uncovered (111) face of copper, surface Cu atom (bonded to 9 Cu, and to C of the adsorbate; 0.1 Å above the adsorbate-free surface's top heavy atom; one of 6 alike) beside the adsorbed product of the step W(CO)5* → W(CO)4* + CO* (earlier: W(CO)6 dissociates at its bond to CO), θ = 1.14 nm⁻²
functional: PBEsol ΔSCF on r2SCAN+rVV10 geometries
remark: its lab check passed, but had no case like this; the product may have lower forms
Cu 2p3/2 binding energy (referenced to the Fermi level, calibrated to one measured line): 932.97 eV
ΔE<sub>B</sub>(Cu 2p3/2) relative to the substrate line: 0.16 eV

bare, unpassivated (111) Cu<sub>2</sub>O, surface Cu atom (bonded to O; 1.1 Å below the adsorbate-free surface's top heavy atom; one of 2 alike) beside reacted NF3 (split into NO (with O from the slab, with no bond to the surface) and 3 × F (on Cu)), θ = 0.81 nm⁻²
functional: r2SCAN ΔSCF on r2SCAN+rVV10 geometries
remark: its lab check passed, but had no case like this; another termination may be more stable; the surface is metastable, as it has a lower form; includes a rearrangement of the slab; its calibration, in a metal, may not carry over; other products may be lower; less sure, as electrons probably drifted into a level that the hole pulls down; less sure for a transition metal in a compound
Cu 2p3/2 core-level binding energy (CLBE, from the surface's pre-adsorption vacuum level, aligned to one measured peak): 937.22 eV